vdW-DF-C09 run on TiVMoRuN2 [C2] (remark: doubtful: it includes the strain energy of another functional's geometry) finished: E_mix (ref. Ti2MoRuN2 and V2MoRuN2, both Imm2) = -6.627 meV/atom